monoclinic C4H10 [P21/c, monoclinic], at 1 GPa
functional: HSE06+D3
remark: doubtful
directional harmonic mean hole mass ⟨1/m_h*⟩⁻¹: 3.494 mₑ

monoclinic Br5C7N [Pc, monoclinic]
functional: HSE06+D3
remark: doubtful
directional harmonic mean hole mass ⟨1/m_h*⟩⁻¹: 2.345 mₑ